DFT results

La2Rh4Ga3Ge (lanthanum rhodium gallium germanide) in P-4m2 was studied in DFT (r2SCAN), where its principal component of the electric field gradient at the lanthanum site equals -1.02 ×10²¹ V/m², its ηQ(La) equals 0.53, its magnitude of CQ(La) equals 5.06 MHz, its highest nuclear quadrupole resonance frequency of lanthanum equals 1.05 MHz, its principal component of the electric field gradient at the germanium site equals -3.30 ×10²¹ V/m² and its ηQ(Ge) equals 0.00.

K2TcBr2Cl4 in C2/m was studied in r²SCAN+rVV10, where its slope of Eg versus pressure equals -97.4 meV/GPa, its theoretical volumetric deformation potential of the energy gap equals 1.79 eV, its theoretical direct band gap deformation potential ∂Eg,dir/∂ln V equals 1.44 eV, its normalized volume derivative of the magnetic moment, (V/M)(dM/dV) equals 0.10 and its bulk modulus −V(∂P/∂V) equals 18.4 GPa.

BaLaPt8B2 in P6/mmm was studied in DFT (r2SCAN), where its ħω_p (intraband, unscreened) equals 3.67 eV, its minimum Drude plasma frequency over polarization directions equals 2.59 eV, its negative of the ratio of the real to the imaginary part of the permittivity at 633 nm equals 0.07, its solar absorptance of an opaque sample equals 41 %, its visible light transmittance of a 10 nm film equals 23 % and its hyperbolic spectral bandwidth Δ(ħω) equals 0.00 eV.

Within r²SCAN+rVV10, K2YNpS4 (potassium yttrium neptunium sulfide) in P2/m is found to have a cell volume per atom of 26.3 Å³ per atom.

Within DFT (r2SCAN), Sr2YIrO6 (strontium yttrium iridium oxide) in Fm-3m is found to have a ⟨V_Bader⟩(Sr) of 17.5 Å³, a ⟨V_Bader⟩(Y) of 11.4 Å³, a ⟨V_Bader⟩(Ir) of 10.7 Å³ and a ⟨V_Bader⟩(O) of 13.7 Å³.

Within DFT (r2SCAN), intermetallic Zr3Ir2Zn in Pmma is found to have a Zr 4d orbital occupancy per atom of 3.2, an EF-referenced center of mass of the occupied Zr 4d partial DOS of -2.57 eV, an Ir 5d orbital occupancy per atom of 7.9, an EF-referenced center of mass of the occupied Ir 5d partial DOS of -3.24 eV, a Zn 3d orbital occupancy per atom of 9.9 and an EF-referenced center of mass of the occupied Zn 3d partial DOS of -7.36 eV.

Within r²SCAN+rVV10, SbS6IF6 in P2/c is found to have a magnitude of CQ(I) of 2586 MHz and a highest nuclear quadrupole resonance frequency of iodine of 776 MHz.

YbMn2Si2 (ytterbium manganese silicide) in I4/mmm was studied in DFT (r2SCAN), where its shear modulus equals 62.4 GPa, its elastic modulus (E) equals 148 GPa, its Poisson ratio (ν) equals 0.19, its density ρ equals 6.74 g/cc, its bulk modulus −V(∂P/∂V) equals 78.4 GPa and its universal anisotropic index equals 0.07.

Y2Cr4Ge3C3 in C2/c was studied in DFT (r2SCAN), where its Y 4d projected DOS at the Fermi level (states/eV per Y atom) equals 0.17, its Cr 3d projected DOS at the Fermi level (states/eV per Cr atom) equals 0.29, its Ge 4s projected DOS at the Fermi level (states/eV per Ge atom) equals 0.026, its Ge 4p projected DOS at the Fermi level (states/eV per Ge atom) equals 0.15 and its C 2p projected DOS at the Fermi level (states/eV per C atom) equals 0.046.

Within DFT (r2SCAN), Ba3InCl3F6 in P6_3/m is found to have an energy separation between the two highest valence bands of 0.04 eV.

Within DFT (r2SCAN), intermetallic SrCa3Ni in Pm-3m is found to have a mean ε2 over 800–2500 nm (interband only, no Drude term) of 24.

Within DFT (r2SCAN), Ca2Cu3Si (calcium copper silicide) in P6_3/mmc is found to have a mean ε2 over 800–2500 nm (interband only, no Drude term) of 32.